Simulation summary

| crystal | symmetry | case | functional | remark | result |
|---|---|---|---|---|---|
| Cd3ZnS2Te2 | Pm | I substituting for S (next to 4 Cd), 1 in 8 | r2SCAN+D4+SOC | doubtful: it includes the strain energy of another functional's geometry | substitution energy 1.6 eV |
| orthorhombic Hf₃SiC | Cmcm, no. 63 | - | DFT (r2SCAN) | - | formation energy per atom -0.9 eV atom⁻¹ |
| Cd5Hg2Se7 | P1 | neutral Hg vacancy (site 1 of 2), 28-atom cell | DFT (r2SCAN) | - | average outward displacement of the defect's nearest neighbors -0.203 Å; displacement d_max of the most displaced host atom 0.249 Å |
| orthorhombic HfNiGe (010) surface | Pnma, no. 62 | 3.8 Å thin film | DFT-PBEsol | - | work function Φ 4.4 eV |
| trigonal BaGaSnH (112̄0) surface | P3m1, no. 156 | 4.5 Å thin film | hybrid DFT (HSE06) | - | calculated direct gap Eg,dir 1.127 eV |
| cubic MgLaCuGa | F4̄3m, no. 216 | point defect La_Mg[0], vs. pure elements, 32 atoms/cell | DFT (r2SCAN) | doubtful | defect formation energy 0.7 eV |
| orthorhombic Mn₂PdAu₃ | Cmmm, no. 65 | point defect V_Mn[0], vs. pure elements, 36 atoms/cell | DFT (r2SCAN) | - | defect formation energy 1.2 eV |
| trigonal CoAu₂Cu₃Sn₆ | P3m1, no. 156 | point defect V_Au[0] (next to 1 Co, 1 Cu and 6 Sn), vs. pure elements, 36 atoms/cell | r2SCAN+SOC | doubtful: it includes the strain energy of another functional's geometry | defect formation energy 1.2 eV |
| tetragonal ordered Ba₀.₈Sr₀.₂Au (110) surface | P4/mmm, no. 123 | 8.3 Å thin film | PET-MAD-S 1.6 (machine-learned potential) | - | surface energy per unit area 0.5 J m⁻² |
| tetragonal FeCoPt₂ (100) surface | I4/mmm, no. 139 | 9.4 Å thin film | BEEF-vdW | - | work function Φ 5.1 eV |
| orthorhombic CrRu₂ (100) surface | Pnma, no. 62 | 7.7 Å thin film | rev-vdW-DF2 | doubtful: it includes the strain energy of another functional's geometry | surface energy per unit area 3.3 J m⁻² |
| tetragonal BaIrSnGe | P4/nmm, no. 129 | - | hybrid DFT (HSE06) | - | DOS within ~0.4 eV of EF 0.325 states/eV per atom |
| trigonal GaSF | P3m1, no. 156 | sheet, layer count 1 | PBEsol+D3+SOC | doubtful | ionisation energy 7.1 eV |
| Cs2TaBr6 | Fm-3m | neutral Ta interstitial, 36-atom cell | rMS-RPBEl | - | DOS within ~0.4 eV of EF 0.654 states/eV per atom |
| monoclinic NiCu₅Al₄ (010) surface | Cm, no. 8 | 6.1 Å thin film | WC | - | calculated band gap 0.0 eV |
| tetragonal Sc₃Si₂ | P4/mbm, no. 127 | point defect V_Sc[0] (4-fold site), Sc-rich environment, 30 atoms per supercell | DFT-PBEsol | - | defect formation energy 2.5 eV |
| tetragonal V₄W₃Mn (110) surface | P4/mmm, no. 123 | 8.5 Å thin film | hybrid DFT (HSE06) | - | calculated band gap 0.0 eV |
| CsRbCaH4 | Cmcm | - | hybrid DFT (HSE06) | - | calculated density 2.766 g/cc; mean nearest-neighbour distance 2.506 Å; a-axis length 6.444 Å; lattice constant b 15.19 Å; lattice parameter c 6.441 Å; mean interatomic distance between cesium and its 9 nearest neighbouring atoms 3.203 Å |
| hexagonal Zr₄AlN₃ | P6₃/mmc, no. 194 | point defect V_N[0] (site 1 of 2), vs. pure elements, 48 atoms/cell | r2SCAN+SOC | - | defect formation energy 3.7 eV |
| hexagonal ThPtIn (101̄0) surface | P6̄2m, no. 189 | 13.0 Å thin film | r2SCAN+SOC | doubtful: it includes the strain energy of another functional's geometry | surface energy per unit area 1.5 J m⁻² |
| tetragonal Nb₂Mo (001) surface | I4/mmm, no. 139 | 9.7 Å thin film | WC | doubtful: it includes the strain energy of another functional's geometry | surface energy per unit area 2.8 J m⁻² |
| monoclinic ordered Ga₀.₂₅Al₀.₇₅P₀.₅Sb₀.₅ | Cm, no. 8 | - | r2SCAN+rVV10+SOC | - | calculated largest energy gap near the Fermi level 0.786 eV; calculated gap between the highest occupied and lowest unoccupied levels 0.786 eV |
| monoclinic Ga₂Al₅PAs₆ | Cm, no. 8 | point defect Ga_Al[0] (site 5 of 5), vs. pure elements, 28 atoms/cell | hybrid DFT (HSE06) | - | defect formation energy 0.3 eV |
| orthorhombic VCr₃Fe₁₀ | Amm2, no. 38 | - | DFT-PBEsol | - | DOS within ~0.4 eV of EF 0.929 states/eV per atom; spin polarisation in the vicinity of the Fermi level 17.24 %; largest local spin magnetic moment μ_spin 2.435 μ_B; excess enthalpy over a mechanical mixture of I4/mmm Cr₂Fe₅ and I4/mmm V₂Fe₅ -5.157 meV/atom |